Computed values

The point defect Se$_\text{Te}^{×}$ (next to 1 Cd and 3 Hg) in Cd$_{2}$Hg$_{3}$Se$_{2}$Te$_{3}$ in Cm (relative to the pure elements, supercell of 30 atoms) was studied in LDA (remark: doubtful: it includes the strain energy of another functional's geometry), where its E$_{f}$ equals 0.02 eV.